{"formula": "NbO", "sg": "Pm-3m", "case": "C substituting for O, 1 in 12", "xc": "r²SCAN", "electronic DOS in a window of about ±0.4 eV centered on the Fermi energy [states/eV per atom]": 0.288}
{"formula": "layered perovskite Sr2RuO4", "sg": "I4/mmm", "case": "yttrium replacing strontium (Y_Sr), 1 in every 10 substituted", "xc": "HSEsol", "remark": "doubtful: this method may have relaxed the cell to another structure than the given one", "electronic DOS in a window of about ±0.4 eV centered on the Fermi energy [states/eV per atom]": 0.311}
{"formula": "La2Rh4AgAs3", "sg": "C222", "case": "Cu substituting for Rh (site 2 of 3), 1 in 12", "xc": "r²SCAN+SOC", "electronic DOS in a window of about ±0.4 eV centered on the Fermi energy [states/eV per atom]": 0.530}
{"formula": "Ni3Cu3Al2", "sg": "P3m1", "case": "palladium replacing nickel (Pd_Ni) (next to 12 Ni), 8.33% Pd-doped", "xc": "BLYP", "electronic DOS in a window of about ±0.4 eV centered on the Fermi energy [states/eV per atom]": 0.765, "spin polarization P close to the Fermi level [%]": -32.92, "cell spin magnetic moment [μB]": 4.044, "largest on-site spin moment [μB]": 0.536}
{"formula": "Zr6NbMoC8", "sg": "C2/m", "xc": "LDA", "electronic DOS in a window of about ±0.4 eV centered on the Fermi energy [states/eV per atom]": 0.268}
{"formula": "TiAu2Sn", "sg": "P4/mmm", "xc": "PBEsol", "electronic DOS in a window of about ±0.4 eV centered on the Fermi energy [states/eV per atom]": 0.684}
{"formula": "Sc3Si5", "sg": "P31m", "case": "neutral hydrogen interstitial (H_i), supercell size: 24 atoms", "xc": "PBEsol", "electronic DOS in a window of about ±0.4 eV centered on the Fermi energy [states/eV per atom]": 0.274}
{"formula": "Sc3Pd2", "sg": "R-3", "case": "neutral scandium-site vacancy (V_Sc) (5-fold site), supercell size: 30 atoms", "xc": "r²SCAN+D3(BJ)-ATM+SOC", "electronic DOS in a window of about ±0.4 eV centered on the Fermi energy [states/eV per atom]": 0.973}
{"formula": "CuO", "sg": "Fm-3m", "xc": "PBEsol", "electronic DOS in a window of about ±0.4 eV centered on the Fermi energy [states/eV per atom]": 0.720}
{"formula": "Ca2Au3InAl4", "sg": "P-4m2", "case": "neutral indium-on-gold antisite (In_Au) (5-fold site), supercell size: 30 atoms", "xc": "PBEsol", "electronic DOS in a window of about ±0.4 eV centered on the Fermi energy [states/eV per atom]": 0.402}
{"formula": "Mo2Ga2C", "sg": "P6_3/mmc", "xc": "GAM", "electronic DOS in a window of about ±0.4 eV centered on the Fermi energy [states/eV per atom]": 0.389, "polycrystalline shear modulus in the Voigt-Reuss-Hill approximation [GPa]": 73.20, "Hill Young's modulus EH [GPa]": 188.8, "C11 [GPa]": 252.8, "C12 [GPa]": 42.11, "C13 [GPa]": 113.1}
{"formula": "Au8Ge", "sg": "I4/mmm", "xc": "BEEF-vdW", "electronic DOS in a window of about ±0.4 eV centered on the Fermi energy [states/eV per atom]": 0.330}
{"formula": "LaNiO3", "sg": "R-3c", "case": "Cr substituting for Ni, 1 in 8", "xc": "optPBE-vdW", "electronic DOS in a window of about ±0.4 eV centered on the Fermi energy [states/eV per atom]": 0.372, "spin polarization P close to the Fermi level [%]": 25.01, "cell spin magnetic moment [μB]": 4.502, "largest on-site spin moment [μB]": 2.055}
{"formula": "MnNi3S4", "sg": "P-43m", "case": "selenium replacing sulfur (Se_S), 1 in every 16 substituted", "xc": "HSE06", "electronic DOS in a window of about ±0.4 eV centered on the Fermi energy [states/eV per atom]": 0.366}
{"formula": "Hf6ZrC3N4", "sg": "C2/m", "case": "neutral interstitial carbon (C_i), supercell size: 42 atoms", "xc": "PBEsol", "electronic DOS in a window of about ±0.4 eV centered on the Fermi energy [states/eV per atom]": 0.245}
{"formula": "Hf2ZrTaS8", "sg": "Cm", "case": "nitrogen replacing sulfur (N_S) (site 6 of 8), 1 in every 16 substituted", "xc": "r²SCAN+D3(BJ)", "electronic DOS in a window of about ±0.4 eV centered on the Fermi energy [states/eV per atom]": 0.200}
{"formula": "La2RhAu3Zn4", "sg": "P-4m2", "case": "neutral Rh-on-Au antisite (4-fold site), 30-atom cell", "xc": "PBEsol", "electronic DOS in a window of about ±0.4 eV centered on the Fermi energy [states/eV per atom]": 0.560}
{"formula": "Mn2IrCo2NiGa2", "sg": "P-4m2", "case": "iron replacing cobalt (Fe_Co) (site 1 of 2), 1 in every 8 substituted", "xc": "r²SCAN+rVV10", "electronic DOS in a window of about ±0.4 eV centered on the Fermi energy [states/eV per atom]": 0.413, "spin polarization P close to the Fermi level [%]": 23.45, "cell spin magnetic moment [μB]": 39.65, "largest on-site spin moment [μB]": 3.440}
{"formula": "MgTi4InC2", "sg": "P-6m2", "xc": "TM", "electronic DOS in a window of about ±0.4 eV centered on the Fermi energy [states/eV per atom]": 0.585}
{"formula": "Pd3Cu3Sn2", "sg": "Pmm2", "xc": "PBEsol", "electronic DOS in a window of about ±0.4 eV centered on the Fermi energy [states/eV per atom]": 0.367}
{"formula": "Mg5Y6Bi", "sg": "Immm", "case": "neutral bismuth-on-magnesium antisite (Bi_Mg) (site 1 of 3), supercell size: 24 atoms", "xc": "r²SCAN", "electronic DOS in a window of about ±0.4 eV centered on the Fermi energy [states/eV per atom]": 0.677}
{"formula": "NiIn2Te4", "sg": "I-4", "case": "copper replacing nickel (Cu_Ni), 1 in every 5 substituted", "xc": "r²SCAN", "electronic DOS in a window of about ±0.4 eV centered on the Fermi energy [states/eV per atom]": 0.683}
{"formula": "Mo3ReS4Se4", "sg": "Imm2", "xc": "LDA", "remark": "doubtful: the average over energy may be far from the value at the Fermi level itself, and can even change the other way", "electronic DOS in a window of about ±0.4 eV centered on the Fermi energy [states/eV per atom]": 0.239}
{"formula": "Mn6CN2", "sg": "P-31m", "case": "neutral manganese-site vacancy (V_Mn), supercell size: 27 atoms", "xc": "HSE06", "electronic DOS in a window of about ±0.4 eV centered on the Fermi energy [states/eV per atom]": 0.342, "spin polarization P close to the Fermi level [%]": -24.04, "cell spin magnetic moment [μB]": 53.46, "largest on-site spin moment [μB]": 3.368}